formula	space group	theory	volume [Å³/atom]
SnPb₂CGe₂	I4̄m2	PBEsol	26
CrMo2Ir6Zn3	Cmmm	r2SCAN	14
Hf₂ZrSSe₅	Cm	PET-OMAD-S+D3(BJ) (machine-learned potential)	22
Ti3AgGa2	P4/mmm	PBEsol	15
intermetallic Ba₂Ca₆ZnAg₃	I4mm	PET-OMAD-S (machine-learned potential)	32
Ga₅AlPAs₅	P3m1	PBEsol	22
Hf₃Sn₂S₅Se₅	P3m1	r2SCAN+D3(BJ)	24
CoNiAl2	Cm	PBEsol	12